LiBaP [P63/mmc, #194], temperature: 600, doping: 20; a relaxation time of 10 fs in r2SCAN with spin-orbit coupling; maximum n-type power factor at 600 K (τ = 10 fs): 42.8 μW/(cm K²); (S²σ)_max for hole doping (CRTA, τ = 10 fs, T = 600 K): 26.3 μW/(cm K²)
MgPd2Sn2 [P-3m1, #164]; r²SCAN; mass per unit volume: 8.00 g/cm³; cohesive energy (E_coh): 3.83 eV per atom; DOS at the Fermi level: 0.185 per eV per atom